First-principles data

HSE06 on r2SCAN geometries run on amorphous In-Ga-Zn-O (In:Ga:Zn = 1:1:2), O atom (bonded to 1 Ga and 2 Zn; 2.64 Å from the defect) at an O vacancy holding two H (charge 0; as two H on metals; the missing O was bonded to 3 In and 1 Zn; nearest metals In at 2.1 Å, Zn at 2.3 Å, In at 2.5 Å, In at 2.6 Å and Zn at 3.4 Å) (remark: such values missed their lab check; a learned potential made the glass; includes a lasting rearrangement of the glass; the sign means little, as η is near 1) finished: ¹⁷O quadrupolar coupling constant C_Q = 3.30 MHz
r2SCAN on r2SCAN+rVV10 geometries run on dehydrated amorphous SiO2 with strained, exposed Si sites and 1.4 free OH/nm², surface Si atom (bonded to 3 O, and to Cl of the adsorbate; 1.2 Å below the adsorbate-free surface's top heavy atom) beside reacted AlCl3 (split into AlCl2 (on O) and Cl (on Si)), coverage 0.69 per nm² (remark: one small patch, and a learned potential made the glass; the surface is metastable, as it has a lower form; other products may be lower) finished: Bader effective charge of silicon in the ground state = 3.16 e, Bader charge on core-ionised Si, counting the hole's positive charge = 3.21 e
DFT (LDA) run on (Mg, Zr)-codoped w-AlN with Mg on 16.7% and Zr on 16.7% of cation sites, (0001) film at -1% biaxial strain, one quasi-random Al32Mg8Zr8N48 cell (remark: not checked against measurements) finished: cell length a = 3.194 Å, c-axis lattice parameter = 5.042 Å
rev-vdW-DF2//r2SCAN+rVV10 run on (10-14)-oriented CoCl2 surface, reaction Co* + 2 Cl* + HNMe2(g) → Co vacancy + CoCl(NMe2)(g) + HCl(g) at a top Co atom (originally bonded to 5 Cl), 1.49 nm² cell (remark: r2SCAN+rVV10 missed its lab check on which materials etch; its electronic state is in doubt) finished: overall reaction energy, normalized per atom removed = 2.83 eV
PBE0-D3(BJ) run on gas-phase reaction Al(hfac)(CH3)2 → Al(CH3)2 + hfac, hfac: hexafluoroacetylacetonate (remark: not checked against measurements) finished: enthalpy change for the reaction at 298 K = 567.0 kJ mol⁻¹, ΔS_rxn (298 K, 1 bar) = 215 J/(mol K)
r2SCAN on rescaled PBEsol geometries run on cubic CoAl in Pm-3m, unsupported (110) film with a thickness of 0.8 nm, made, 4 atomic layers, with 8.9 N atoms/nm² adsorbed in an ordered layer on the top face, 300 K, current along [1-10] (remark: not checked against measurements) finished: Sharvin conductance per unit width = 4.41 G₀/nm, ballistic conductance per unit cross-sectional area = 0.428 ×10¹⁵ S/m², ratio of ballistic conductance per cross-sectional area to that of the bulk = 1.13, conductivity ratio σ/σ_bulk assuming equal, constant relaxation times = 0.690, ballistic conductance relative to the clean film along the same crystal direction = 0.722
ωB97X-D3(BJ) run on the gas-phase insertion Pt(MeCp)(CH3)3 + SiCl2 → Pt(SiCl2CH3)(MeCp)(CH3)2 finished: interatomic distance of the former Pt–C bond in the product = 3.60 Å, Mayer bond order (MBO) of the cleaved Pt–C bond in the product = 0.00, Pt-Si distance in the product (new bond) = 2.26 Å, BO_Mayer(Pt–Si) of the new bond in the product = 0.93, Si-C distance in the product (new bond) = 1.85 Å, BO_Mayer(Si–C) of the new bond in the product = 1.19
detailed balance with unit sticking on RPBE//rev-vdW-DF2 run on surface-bound SiI4 on silicon-terminated Mo3Si(110) (remark: the same calculation in rev-vdW-DF2 missed its lab check on binding energies; some starts fell apart, so it may be short-lived) finished: base-10 logarithm of the desorption rate constant in s⁻¹ at 200 °C = 8.1, base-10 logarithm of the desorption rate constant in s⁻¹ at 300 °C = 9.6, base-10 logarithm of the desorption rate constant in s⁻¹ at 400 °C = 10.7
LC-ωPBE-D3(BJ)/SMD//B3LYP-D4 run on aqueous-phase silicon–nitrogen bond scission by HF with H3O⁺ participation in silicon oxynitride modeled as the Si(OSiH3)2(NH2)-NHSiH3 cluster, 3 further explicit waters, etchant at 1 mol/L, its parts already together, associative path (remark: this method missed its lab check) finished: ΔG(separated reactants → reactant complex) at 25 °C = -12.6 kJ mol⁻¹, ΔG(separated reactants → TS1) for Si-F formation with 2 H transfers at 25 °C = 3.8 kJ mol⁻¹, G_rel of the 1st intermediate (adduct, T = 25 °C, referenced to separated reactants) = -46.9 kJ mol⁻¹, Gibbs energy ΔG of transition state 2 (transfer of hydrogen) relative to the infinitely separated reactants at 25 °C = -31.1 kJ mol⁻¹, ΔG(IM2) relative to isolated reactants (adduct, T = 25 °C) = -55.1 kJ mol⁻¹, Gibbs energy ΔG of transition state 3 (silicon–oxygen bond formation) at 25 °C with respect to the reactants at infinite separation = -37.9 kJ mol⁻¹
CCSD(T)//ωB97X-D3(BJ) run on gas-phase reaction Al(CH3)2Cl + HI → Al(CH3)ClI + CH4 (remark: the same calculation in ωB97M-V missed its lab check on activation energies; its basis overbinds saddles with such heavy atoms, so the barrier is probably too low) finished: enthalpy of the singlet transition state relative to the separated reactants at 298 K = 16.2 kJ mol⁻¹
r2SCAN+rVV10 run on W5 cluster on Cu(100), lowest form found, unreacted with the surface (remark: this method missed its lab check; rests on an intact structure that is metastable against reacting with the surface) finished: binding energy per atom relative to isolated adatoms (positive = bound) = 2.41 eV, energy to remove one atom from the cluster as an isolated adatom = 2.62 eV, energy per metal atom referenced to the bulk phase of the metal = 2.41 eV, cluster binding energy per atom with respect to atoms in vacuum (> 0 if bound) = 5.94 eV, energy required to break up into separate 3- and 2-atom clusters on the surface = 3.03 eV
transition-state theory on rev-vdW-DF2//r2SCAN+rVV10 run on non-crystalline Al2O3 with 7.2 surface OH groups per square nanometer, reaction [C6H6N]* + Mo(PhEt)2 → [C6H6N]Mo(PhEt)* + PhEt (Mo(PhEt)2 = bis(ethylbenzene)molybdenum) at a full inhibitor layer of aniline (bound by aniline + OH* → C6H6N* + H2O; 4.5 per nm²), less one molecule per cell,, 1.11 nm² cell, gas at 10 Pa (remark: not checked against measurements; from a constrained structure, not a true saddle; one patch of a glass that a learned potential made; the constraint may raise the top; the slab has a lower form; with estimated vibrations) finished: log10 of the site-normalized net reaction rate in s⁻¹ at 150 °C, with competing channels neglected = -40.0, log10 of the site-normalized net reaction rate in s⁻¹ at 250 °C, with competing channels neglected = -32.8, log10 of the site-normalized net reaction rate in s⁻¹ at 350 °C, with competing channels neglected = -27.9
DFT-r2SCAN run on cubic GaSb in F-43m, APB on (110), with 2×10²⁰ free holes per cm³ finished: dilatation normal to the fault plane = 0.016 Å
DFT-r2SCAN run on low-density amorphous structure of InGaZnO4 at 5.24 grams per cubic centimetre, Ga atom (bonded to 4 O; 3.07 Å from the defect) at interstitial H (charge -1; as a hydroxyl; nearest metals In at 2.6 Å, In at 2.6 Å, Ga at 2.7 Å, Ga at 2.8 Å and In at 2.8 Å) (remark: such values missed their lab check; a learned potential made the glass; metals trap two of the electrons, and in HSE06 such forms are almost never as stable as charge +1) finished: gallium-71 quadrupolar coupling C_Q = 20.9 MHz, ηQ = 0.27
ωB97X-D3(BJ) run on transition state of the gas-phase protolysis Rh(acac)3 + CH3OH → Rh(CH3O)(acac)2 + Hacac, singlet path; Hacac: acetylacetone (enol), acac: acetylacetonate finished: abs(ν_imag) = 700 cm⁻¹, length of the extra oxygen-hydrogen bond connecting the two reaction partners = 1.29 Å, order of the additional oxygen-hydrogen bond between the two reacting species from Mayer analysis = 0.42, net Hirshfeld charge on the first reactant moiety = 0.20 e
transition-state theory on rev-vdW-DF2//r2SCAN+rVV10 run on clean Ru(0001) surface, reaction Ru(tmm)(CO)3 → Ru(tmm)(CO)2* + CO* (Ru(tmm)(CO)3 = tricarbonyl(trimethylenemethane)ruthenium) at a full inhibitor layer of N,N-dimethylaniline (bound by PhNMe2 → C8H10N* + ½ H2; 1.9 per nm²), less one molecule per cell,, 1.57 nm² cell, gas at 10 Pa (remark: not checked against measurements; with estimated vibrations) finished: log10 kr (reverse reaction, kr in s⁻¹) at 250 °C = 10.7, log10 of the reactive sticking coefficient at 250 °C = 0.0